r2SCAN gives Al3PAsSb [C222] (-3% axial strain in the [010] direction) a lowest optical phonon at the zone centre (negative if imaginary) of 80.64 cm⁻¹, a mean lattice thermal conductivity at 300 K of 30.34 W/(m K) and a mean lattice thermal conductivity at 300 K with a single isotope of each element of 30.85 W/(m K). r2SCAN predicts that La2Si3 (lanthanum silicide) [Imm2] (remark: doubtful) has a resistivity at 300 K of 96.4 μΩ cm. AM05 gives Li2Pb2PSb [R3m] a density of states within about 0.2 eV of the Fermi level of 0.181 states/eV per atom. LDA predicts that Cr3Ge (chromium germanide) [Pm-3n] (-2% biaxial strain parallel to (001)) has a density of states within about 0.2 eV of the Fermi level of 0.737 states/eV per atom. r2SCAN gives intermetallic NbW2Mo5 [I4/mmm] a density of states within about 0.2 eV of the Fermi level of 0.508 states/eV per atom. PBEsol predicts that MgCdSTe [P3m1] (-0.5% axial strain in the [0001] direction) (remark: doubtful) has a static permittivity of 9.4. PBEsol gives SrCaSnO4 [Pmc21] a shear modulus (Hill average) of 59.28 GPa, a Young's modulus (Hill average) of 152.6 GPa, a highest zone-centre vibration of the computed cell of 588.1 cm⁻¹, an energy of mixing from Ca2SnO4 and Sr2SnO4 in the Pbam structure of 8.252 meV/atom, a Poisson's ratio (Hill average) of 0.287 and a longitudinal speed of sound in a polycrystal of 6.093 km/s. AM05 gives Ag2SrSnCl6 (silver strontium tin chloride) [R3] (remark: doubtful: it includes the strain energy of another functional's geometry) an energy of formation of -1.14 eV per atom.